Calculated properties

DFT-r2SCAN run on O₉P₂SnSr₂ (C2/c, #15) finished: density-of-states mass of conduction electrons = 0.68 mₑ, effective density of states at the conduction band edge at 300 K = 1.4e+19 per cm³, splitting between the lowest and second-lowest conduction bands = 2.27 eV, effective mass of holes = 6.7 mₑ, DOS effective mass m*_DOS (holes) = 7.5 mₑ, effective density of states for holes at T = 300 K = 5.2e+20 per cm³
r2SCAN+U run on CrMgO₆Si₂ (C2/c, #15) finished: density-of-states mass of conduction electrons = 4.7 mₑ, effective density of states at the conduction band edge at 300 K = 2.6e+20 per cm³, energy of the next same-spin conduction band above the lowest conduction band = 0.13 eV, effective mass of holes = 20 mₑ, DOS effective mass m*_DOS (holes) = 23 mₑ, effective density of states for holes at T = 300 K = 2.8e+21 per cm³
r2SCAN+rVV10 run on C₁₀H₁₂Br₆N₄O (Fdd2, #43) finished: density-of-states mass of conduction electrons = 7.3 mₑ, effective density of states at the conduction band edge at 300 K = 5e+20 per cm³, splitting between the lowest and second-lowest conduction bands = 0.00 eV, effective mass of holes = 9.5 mₑ, DOS effective mass m*_DOS (holes) = 9.5 mₑ, effective density of states for holes at T = 300 K = 7.3e+20 per cm³
r2SCAN+rVV10 run on Br₄CaLi₂ (C2/m, #12) finished: density-of-states mass of conduction electrons = 1.2 mₑ, effective density of states at the conduction band edge at 300 K = 3.4e+19 per cm³, splitting between the lowest and second-lowest conduction bands = 0.32 eV, effective mass of holes = 1.5 mₑ, DOS effective mass m*_DOS (holes) = 1.9 mₑ, effective density of states for holes at T = 300 K = 6.7e+19 per cm³
r2SCAN+rVV10 run on AtBaF (P4/nmm, #129) finished: density-of-states mass of conduction electrons = 0.52 mₑ, effective density of states at the conduction band edge at 300 K = 9.4e+18 per cm³, splitting between the lowest and second-lowest conduction bands = 0.19 eV, effective mass of holes = 1.6 mₑ, DOS effective mass m*_DOS (holes) = 3.5 mₑ, effective density of states for holes at T = 300 K = 1.6e+20 per cm³
DFT-r2SCAN run on MoO₉Sc₂Sr₃ (C2/m, #12) finished: density-of-states mass of conduction electrons = 5.8 mₑ, effective density of states at the conduction band edge at 300 K = 3.5e+20 per cm³, splitting between the lowest and second-lowest conduction bands = 0.00 eV, effective mass of holes = 3.6 mₑ, DOS effective mass m*_DOS (holes) = 8.4 mₑ, effective density of states for holes at T = 300 K = 6.1e+20 per cm³
DFT-r2SCAN run on Na2CaRuO4 (Imma) finished: density-of-states mass of conduction electrons = 4.4 mₑ, effective density of states at the conduction band edge at 300 K = 2.3e+20 per cm³, energy of the next same-spin conduction band above the lowest conduction band = 0.03 eV, effective mass of holes = 2.2 mₑ, DOS effective mass m*_DOS (holes) = 6.1 mₑ, effective density of states for holes at T = 300 K = 3.8e+20 per cm³
r2SCAN+U run on CsFeGaF6 (C2) finished: density-of-states mass of conduction electrons = 0.36 mₑ, effective density of states at the conduction band edge at 300 K = 5.4e+18 per cm³, energy of the next same-spin conduction band above the lowest conduction band = 2.53 eV, energy separation to the opposite-spin conduction band minimum = 0.12 eV, DOS effective mass m*_DOS (holes) = 23 mₑ, effective density of states for holes at T = 300 K = 2.8e+21 per cm³
r2SCAN+U run on CaLa2CrO6 (P-1) finished: density-of-states mass of conduction electrons = 3.3 mₑ, effective density of states at the conduction band edge at 300 K = 1.5e+20 per cm³, energy of the next same-spin conduction band above the lowest conduction band = 1.44 eV, effective mass of holes = 11 mₑ, DOS effective mass m*_DOS (holes) = 12 mₑ, effective density of states for holes at T = 300 K = 1.1e+21 per cm³
DFT-r2SCAN run on LiNbO3-type GeO₃Zn (R3c, #161) finished: density-of-states mass of conduction electrons = 0.26 mₑ, effective density of states at the conduction band edge at 300 K = 3.3e+18 per cm³, splitting between the lowest and second-lowest conduction bands = 3.68 eV, effective mass of holes = 3.0 mₑ, DOS effective mass m*_DOS (holes) = 6.2 mₑ, effective density of states for holes at T = 300 K = 3.9e+20 per cm³
r2SCAN+rVV10 run on C₁₀H₂₈Cl₄P₄Si (P-1, #2) finished: density-of-states mass of conduction electrons = 2.6 mₑ, effective density of states at the conduction band edge at 300 K = 1.1e+20 per cm³, splitting between the lowest and second-lowest conduction bands = 1.11 eV, effective mass of holes = 17 mₑ, DOS effective mass m*_DOS (holes) = 12 mₑ, effective density of states for holes at T = 300 K = 1e+21 per cm³
r2SCAN+rVV10 run on AsMg₂P₃Sn₂ (C2, #5) finished: density-of-states mass of conduction electrons = 0.16 mₑ, effective density of states at the conduction band edge at 300 K = 1.5e+18 per cm³, splitting between the lowest and second-lowest conduction bands = 0.21 eV, effective mass of holes = 0.57 mₑ, DOS effective mass m*_DOS (holes) = 0.74 mₑ, effective density of states for holes at T = 300 K = 1.6e+19 per cm³